When one Zn atom on a free-standing graphene membrane with an O-substituted one-ring nanopore (6 C atoms missing, 6 rim atoms replaced by O) is calculated with r2SCAN+rVV10 (remark: not checked against measurements), the through-sheet diffusion barrier from where the atom lands is 0.45 eV.

When lone ruthenium atom on a free-standing one-layer h-BN membrane with a 21.8° pentagon/heptagon tilt grain boundary of the N-N bonded type is calculated with r2SCAN+rVV10 (remark: not checked against measurements; the highest hop lies on one face, not in the crossing), the permeation barrier through the sheet from the upper side, relative to the adsorption site where the atom lands is 1.02 eV and the activation energy for passing through the sheet from below, starting from the landing site is 2.04 eV.

When single Sb atom on freestanding 1H-NbS2 monolayer with one S vacancy in the top S layer is calculated with r2SCAN+rVV10 on rev-vdW-DF2 geometries (remark: not checked against measurements; noisy, as this method makes the sheet falsely magnetic), the permeation barrier through the sheet from the upper side, relative to the adsorption site where the atom lands is 4.00 eV and the activation energy for passing through the sheet from below, starting from the landing site is 3.82 eV.

We ran rev-vdW-DF2 on r2SCAN+rVV10 geometries on one Ir adatom on free-standing monolayer 1H-MoS2 with a 21.8° pentagon-heptagon tilt boundary containing Mo-Mo bonds (remark: not checked against measurements; assumes that the spin changes freely; leaving the opening costs more) and found that its through-sheet diffusion barrier from where the atom lands is 1.01 eV and its cross-layer diffusion barrier from the global-minimum site is 1.10 eV.